Computed values

Crystal & Symmetry & System & Functional & Remark & Result & observed \\
\hline
Cu₂Al₃ & R3̄m & (101̄1) face, film 9.8 angstroms in thickness & r²SCAN & - & E_vac − E_F 4.3 eV & - \\
In₃Ga₃TeSe₅ & Pm & - & SevenNet-l3i5 (machine-learned potential) & - & aggregate shear-wave velocity V_S 1.800 km/s; elastic-constant Debye temperature T_D 203.8 K & - \\
AgCuAs₂S₂ & Pmn2₁ & - & PBE+D3 & - & electronic density of states near the Fermi level (within about 0.4 eV) 0.096 states/eV per atom & - \\
HfZrSn2O8 & P-1 & - & PBEsol & - & ΔE_f -2.6 eV/atom & - \\
Cr & Im3̄m & (001) face, film 7.0 angstroms in thickness & LDA & doubtful & electronic density of states near the Fermi level (within about 0.2 eV) 1.696 states/eV per atom & - \\
In₂GaSb₃ & P3m1 & - & PBEsol & - & compression modulus 45 GPa & - \\
WIrO₄ & P2₁/c & - & MACE-MPA-0 (machine-learned potential) & - & atomic volume 12 Å^3/atom & - \\
zinc-blende AlP & F4̄3m & (110) face, film 11.6 angstroms in thickness & LDA & doubtful: it includes the strain energy of another functional's geometry & specific surface energy 1.1 J/m² & - \\
Cu & - & (0001) surface slab, ~13 Å thick & PBE & - & calculated energy band gap 0.0 eV & - \\
3C-SiC & - & (110) face, d_slab = 4.6 Å, hydrogen termination & HSE06@PBE & - & EA 2.2 eV & - \\
PdAuSn₈ & C222 & (010) face, film 11.5 angstroms in thickness & PBEsol & doubtful & electronic density of states near the Fermi level (within about 0.2 eV) 0.437 states/eV per atom & - \\
PtNiGeSi & P2₁ & (100) face, film 14.6 angstroms in thickness & AM05 & - & electronic density of states near the Fermi level (within about 0.2 eV) 0.445 states/eV per atom & - \\
anatase HfO2 & I41/amd & neutral O interstitial, 30-atom cell & r²SCAN & - & maximum host-atom displacement 0.729 Å & - \\
Si3GeSn2 & P3m1 & (11-20) surface, 8.2 Å film, hydrogen-capped & rev-vdW-DF2 & - & EA 3.7 eV & - \\
hexagonal GaTe & - & 2D slab, 3L & PBE & - & VBM depth below vacuum 4.5 eV & GaTe (C2/m): ionisation energy = 4.95 eV \\
Mo₃MnAl₂ & P4mm & - & LDA & - & electronic density of states near the Fermi level (within about 0.4 eV) 0.707 states/eV per atom & - \\
β-MoSi₂ & - & Ta at the Mo position, 1 of 9 replaced & PBE & - & cell length a 4.644 Å; unit cell dimension c 6.588 Å; average distance from the dopant site to its 10 nearest neighbors 2.652 Å; ΔV/V (per-atom volumes) 0.922 % & - \\
rock-salt RbCl & Fm-3m & - & PBEsol & - & cell length a 6.543 Å; mass density 2.867 g/cc; average nearest-neighbor distance 3.272 Å; average distance from Rb to its 6 nearest neighbors 3.272 Å & a = 6.58 Å, density = 2800 kg/m³, or 2.8 g/cm³ (cubic, 298 K) \\
Na₅LiC₆ & Imm2 & - & PBEsol & - & calculated minimum vertical band gap 3.353 eV & - \\
MnBi & P6₃/mmc & (112̄0) face, film 8.4 angstroms in thickness & PBEsol & - & electronic density of states near the Fermi level (within about 0.2 eV) 0.541 states/eV per atom; spin polarisation near the Fermi level -8.46 %; maximum local spin moment 3.738 μ_B & - \\
Ti2Ag & I4/mmm & (001) surface, 12.1 Å film & PBE & - & specific surface energy 2.8 J/m² & - \\
bcc Fe & - & (111) face, film 4.1 angstroms in thickness & PBE & - & average nearest-neighbor distance 2.340 Å; separation of the film's two opposite outermost atomic planes 3.117 Å; minimum interatomic distance 2.315 Å & - \\
layered LiMoO₂ & R3̄m & (112̄0) face, film 5.5 angstroms in thickness & PBE & doubtful: it includes the strain energy of another functional's geometry & specific surface energy 1.3 J/m² & - \\
alpha-Ta2C & P-3m1 & P substituting for C, 1 in 9 & LDA & doubtful: it includes the strain energy of another functional's geometry & ΔE_sub 1.7 eV & - \\
WS₂O & P4/mmm & - & PBEsol & - & electronic density of states near the Fermi level (within about 0.4 eV) 0.306 states/eV per atom & - \\
LaAgOS & P4/nmm & - & PBEsol & - & calculated energy band gap 1.3 eV & - \\
CoPtNi & P3m1 & Cu at the Pt position, 1 of 9 replaced & PBE & - & cell length a 2.641 Å; unit cell dimension c 6.303 Å; average distance from the dopant site to its 12 nearest neighbors 2.642 Å; ΔV/V (per-atom volumes) -1.240 % & - \\
GaAl3PAs3 & Cm & (010) surface, 10.0 Å film & HSE06@PBE & - & calculated minimum vertical band gap 1.879 eV & - \\
SiTe₂ & I4̄2d & (110) face, film 6.7 angstroms in thickness & PBEsol & - & average nearest-neighbor distance 2.421 Å; separation of the film's two opposite outermost atomic planes 6.739 Å; minimum interatomic distance 2.333 Å & - \\
Zr₅CN₄ & I4/mmm & - & PBE & - & C33 509.0 GPa; C44 131.2 GPa & - \\
In₃Ga₃Al₂N₈ & Cm & Hg at the Al position (site 1 of 2), 1 of 4 replaced & PBE0 & - & calculated maximum bandgap in the neighbourhood of the Fermi energy 0.890 eV; calculated energy of the lowest unoccupied state relative to the highest occupied state 0.000 eV; total spin moment m_s of the cell 1 μ_B; maximum local spin moment 0.241 μ_B & - \\
ScInAl₆N₈ & Cm & - & r²SCAN & - & ΔE_f -1.4 eV/atom & - \\